Computed values

compound & symmetry & functional & result \\
\hline
lanthanum magnesium germanide LaMg₃Ge₂ & C2/m, No. 12 & r²SCAN & real part of the dielectric function at 633 nm 5.3; dielectric loss factor ε″ at 633 nm wavelength 20 \\
SrWON2 & P1 & r²SCAN & G-modulus 87.0 GPa; elastic modulus (E) 219 GPa; Poisson's ratio (μ) 0.26; ρ_calc 8.13 g/cm³; modulus of hydrostatic compression 146 GPa; A^U 0.76 \\
LaAsS₃ & Pna2₁, No. 33 & r²SCAN & G-modulus 20.3 GPa; elastic modulus (E) 53.1 GPa; Poisson's ratio (μ) 0.31; ρ_calc 4.30 g/cm³; modulus of hydrostatic compression 45.9 GPa; A^U 0.53 \\
C₃H₇FeN₂O₂S & P-1, No. 2 & r2SCAN+rVV10 & effective mass of electrons at an angle of 3° to [1−10] 32 m₀ \\
Eu3Zr(PO4)4 & Cm & HSE & calculated VBM–CBM gap 0.14 eV \\
Sr2Pt5Si4 & Fmmm & r²SCAN & ε″ (interband, 3 eV) 7.6; ε″ (interband, 5 eV) 6.2 \\
CaNi5In7 & Imm2 & r²SCAN & Ca 3d PDOS at E_F (states/eV/Ca atom) 0.43; Ni 3d PDOS at E_F (states/eV/Ni atom) 0.82; In 5s PDOS at E_F (states/eV/In atom) 0.058; In 5p PDOS at E_F (states/eV/In atom) 0.34 \\
C₄₀H₁₆Br₂N₈O₂ & C2, No. 5 & r2SCAN+rVV10 & V_zz(O) 14.8 ×10²¹ V/m²; oxygen electric field gradient (EFG) asymmetry parameter 0.63; size of the O NMR quadrupolar coupling C_Q 9.15 MHz; highest nuclear quadrupole resonance frequency of oxygen 2.57 MHz; V_zz(Br) 73.3 ×10²¹ V/m²; bromine electric field gradient (EFG) asymmetry parameter 0.14 \\
C₁₁H₁₈N₆ & P-1, No. 2 & HSE & calculated E_g^dir 5.91 eV; calculated band gap with SOC 5.85 eV \\
C8H6Br2O4 & P21/c & r2SCAN+rVV10 & pressure coefficient of the band gap dE_g/dP -90.0 meV/GPa; calculated V(dE_g/dV) 1.32 eV; calculated volume deformation potential of the minimum direct band gap 1.23 eV; modulus of hydrostatic compression 14.6 GPa \\
cesium lithium thallium bromide CsLi₂TlBr₆ & P1, No. 1 & r2SCAN+rVV10 shifted to the HSE06 gap & calculated offset of the absorption onset above the band gap 0.06 eV; direct absorption edge (α = 10 μm⁻¹) 2.92 eV; absorption coefficient at 589 nm from direct transitions 0.00 per μm; ideal solar conversion efficiency of a 0.5 micron thick PV cell without phonon-assisted absorption 11.9 % \\
Ru-Ga compound RuGa₂ & Fddd, No. 70 & r²SCAN & energy spacing of the two uppermost valence bands 0.90 eV \\
C₆H₁₈HgMnN₄Sb₂Se₅ & P-1, No. 2 & r2SCAN+rVV10 & calculated E_g^dir 1.68 eV; calculated band gap with SOC 1.64 eV \\
Mn2N & P42/mnm & r²SCAN & average interband ε₂ between 800 and 2500 nm 15 \\
Ni₆Au₂NS & R-3m, No. 166 & r²SCAN & Ni 3d PDOS at E_F (states/eV/Ni atom) 0.92; Au 5d PDOS at E_F (states/eV/Au atom) 0.082; N 2p PDOS at E_F (states/eV/N atom) 0.36; S 3p PDOS at E_F (states/eV/S atom) 0.27 \\
potassium silver chloride K₃Ag₂Cl₇ & I4/mmm, No. 139 & r2SCAN+rVV10 & daylight transmittance of a 10 nm film 92 %; bandwidth of hyperbolic dispersion 0.42 eV; average interband ε₂ between 800 and 2500 nm 6.3 \\
Sr-Ni-Ga compound SrNiGa₄ & Cmcm, No. 63 & r²SCAN & ε″ (interband, 3 eV) 11; ε″ (interband, 5 eV) 4.9 \\
Ta₂V₄Ge₃C₃ & C2/c, No. 15 & r²SCAN & V_zz(Ta) -2.15 ×10²¹ V/m²; tantalum electric field gradient (EFG) asymmetry parameter 0.09; size of the Ta NMR quadrupolar coupling C_Q 165 MHz; highest nuclear quadrupole resonance frequency of tantalum 35.3 MHz \\
C₃₀H₂₂Co₂N₄O₁₀ & P-1, No. 2 & r2SCAN+rVV10 & G-modulus 14.2 GPa; elastic modulus (E) 37.7 GPa; Poisson's ratio (μ) 0.32; ρ_calc 1.96 g/cm³; modulus of hydrostatic compression 20.5 GPa; A^U 11 \\
bismuth copper palladium telluride BiCuPdTe₃ & P2₁2₁2₁, No. 19 & r2SCAN+rVV10 & size of the Cu NMR quadrupolar coupling C_Q 12.5 MHz; highest nuclear quadrupole resonance frequency of copper 6.29 MHz \\
YbPt3Ga2 & P6/mmm & r²SCAN & real part of the dielectric function at 633 nm -7.6; dielectric loss factor ε″ at 633 nm wavelength 12 \\
La4InSnN & Cmcm & r²SCAN & volume per atom 30.6 Å3/atom \\
strontium yttrium manganese nitride SrY₂MnN₄ & Cmcm, No. 63 & r²SCAN & V_zz(Sr) 5.03 ×10²¹ V/m²; strontium electric field gradient (EFG) asymmetry parameter 0.29; size of the Sr NMR quadrupolar coupling C_Q 37.1 MHz; highest nuclear quadrupole resonance frequency of strontium 6.14 MHz; V_zz(Y) 2.68 ×10²¹ V/m²; yttrium electric field gradient (EFG) asymmetry parameter 0.58 \\
strontium copper silicide SrCu₃Si & P4/nmm, No. 129 & r²SCAN & bandwidth of hyperbolic dispersion 0.00 eV; average interband ε₂ between 800 and 2500 nm 15 \\